Computed values

wurtzite GaN (space group P63mc), Sn on Ga's site next to a vacancy of Ga, charge 0, spin 1, about Cs symmetry, nucleus: Ga with 4 N at 1.88 to 1.97 Å, 3.86 Å from the atom with the most spin; PBEsol on HSE06 geometries (remark: the isotropic part lacks core polarization); Fermi contact term for ⁶⁹Ga: -14.8 MHz; anisotropic part (A∥ − a_iso)/2 of the ⁶⁹Ga hyperfine interaction: -0.03 MHz